Calculated properties

In the lab, WS2 (P63/mmc) shows a band gap of 1.35 eV (2H, single crystal, 300 K, indirect, optical absorption). When 2H-WS₂ (P6₃/mmc, hexagonal) is calculated with DD-RSH-CAM, the theoretical electronic band gap is 1.71 eV.
We ran GGA-PBEsol on W2Ru7Co (P3m1) (+6.75% shear strain between [1-100] and [0001]) and found that its theoretical electronic band gap is 0.00 eV.
When Cu5 Pt1 Ta1 Ti1 (Pmm2, orthorhombic) (-3.6% biaxial strain in (001), no Poisson relaxation) is calculated with HSE, the theoretical electronic band gap is 0.00 eV.
When Ga2BPAs2 (Imm2) is calculated with GW (G0W0 from r²SCAN), the theoretical electronic band gap is 1.03 eV.
When K3Mg2F7 (I4/mmm) is calculated with TM, the theoretical electronic band gap is 6.68 eV.
We ran DD-r²SCANH on Rb2PdF3Cl (Amm2) (on the lattice of K2PdF3Cl) and found that its theoretical electronic band gap is 5.56 eV.
We ran r²SCAN+SOC on Li1 Pt8 (I4/mmm, tetragonal) (same cell size and shape as Pt₈Cu) and found that its theoretical electronic band gap is 0.00 eV.
When Ni2 Y1 Zn1 (Pmma, orthorhombic) (+3.6% [100]/[001] shear strain) is calculated with r²SCAN, the theoretical electronic band gap is 0.00 eV.